First-principles data

SbGaSeTe2 (R3m) by vdW-DF-C09 -> density of states within about 0.2 eV of the Fermi level 0.175 states/eV per atom, elastic constant C11 68.34 GPa, elastic constant C12 49.69 GPa, elastic constant C13 33.21 GPa, elastic constant C33 56.36 GPa, elastic constant C44 2.43 GPa
V2WC2 (Cmc21) by DFT (LDA) -> density of states within about 0.2 eV of the Fermi level 0.553 states/eV per atom
In2Ag2Au7 (Immm) by DFT-r2SCAN -> energy of formation -0.13 eV/atom
BP (P63/mmc), +0.75% biaxial strain in the (0001) plane by DFT-r2SCAN -> mean electron mass 0.47 m_e; vs experiment: unstrained BP (zincblende, F-43m): electron mass = 0.67 m_e (300 K)
BaSbAs (P21/m) by DFT (LDA) -> theoretical band gap 0.00 eV
GaNiMgO4 (Imma), -0.5% equibiaxial strain in (100) by DFT-PBEsol -> density of states within about 0.4 eV of the Fermi level 0.240 states/eV per atom, spin polarisation near the Fermi level 59.73 %, largest spin moment on one atom 0.725 μB, energy relative to the unstrained cell 0.607 meV/atom, mean in-plane stress, positive in tension -1.731 GPa
Ga2CdZnCu2S6 (P1), +2.4% (001) biaxial strain, out-of-plane dimension fixed by DFT-HSE06 -> mean electron mass 0.18 m_e
C10H6F6N2O2 (P-1), under 2 GPa by r2SCAN+D4 -> hole mass (harmonic mean over directions) 3.353 m_e